With LDA, we obtain for orthorhombic WMo3Se8 in Pmm2 (+0.75% uniaxial strain along [100]) a theoretical direct band gap of 1.195 eV.

Calculations on AgAlO2 in Pna21 with HSE06@PBE yield a theoretical direct band gap of 2.597 eV.

With rVV10, we obtain for PbTi2SiO8 in P3m1 (at 4 GPa) a theoretical direct band gap of 1.988 eV.

Calculations on YLuO3 in P3m1 (+3% biaxial strain in the (0001) plane) with GGA-PBEsol yield a theoretical direct band gap of 3.846 eV.